DFT results

At the r2SCAN+rVV10 level, a Co-on-Pt substitution (Co_Pt) in tetragonal intermetallic Fe4Pt (I4/m, tetragonal) (1 in 5) shows a DOS near EF (about ±0.4 eV) of 0.493 states/eV per atom, a spin polarization around the Fermi energy of -46.74 %, a net spin magnetic moment per cell of 60.6 μ_B and a maximum spin magnetic moment on a single atom of 2.979 μ_B.
At the HSE level, Cs2CoSe2F (P-3m1) (remark: doubtful) shows a hole effective mass (harmonic mean over directions) of 1.259 m_e.
At the r2SCAN+SOC level, rhombohedral intermetallic PdAu12In6 (R-3, rhombohedral) shows a DOS near EF (about ±0.4 eV) of 0.278 states/eV per atom.
At the HSE level, the (110) tetragonal ordered Zr0.75Ti0.25Rh surface (P4/mmm, tetragonal) (11.0 Å film) shows a calculated energy band gap of 0.00 eV.
According to r²SCAN, monoclinic VSnS4 (vanadium tin sulfide) (P21/c, monoclinic) (remark: doubtful) has a lowest zone-centre optic mode frequency (negative when imaginary) of 56.85 cm-1.
According to GGA-PBEsol, neutral interstitial La (La_i) in trigonal CsLaPbF6 (cesium lanthanum lead fluoride) (P3, trigonal) (27-atom cell, from the pure elements) has a defect formation enthalpy ΔHf of -0.51 eV.
At the HSE level, C substituting for N (3-fold site) in a sheet of W2N3 (1 in 21) (remark: doubtful: the cell isn't fully relaxed) shows a substitution energy of 2.26 eV.
According to GGA-PBEsol, the (100) monoclinic intermetallic Co4Ni surface (C2/m, monoclinic) (3.5 Å film) has a specific surface energy of 2.82 J/m².
At the GGA-PBEsol level, TiV2N (P4/nmm) (remark: without LO-TO splitting) shows a highest Γ-point phonon frequency of 638 cm-1.
According to optB88-vdW, the (100) surface of Fe3Ir (Pmmn) (4.0 Å film) (remark: doubtful: it includes the strain energy of another functional's geometry) has a specific surface energy of 2.66 J/m².
According to GGA-PBEsol, a Cd-on-Zr substitution (Cd_Zr) (12-fold site) in tetragonal Zr5Te4 (zirconium telluride) (I4/m, tetragonal) (1 in 15) has a substitution energy of 0.92 eV.
According to HSE, a neutral Ti-on-vanadium antisite defect (Ti_V) (site 4 of 4) in triclinic Ge1 Si5 Ti2 V8 (P1, triclinic) (32-atom cell, from the pure elements) (remark: doubtful: it includes the strain energy of another functional's geometry) has a defect formation enthalpy ΔHf of -0.31 eV.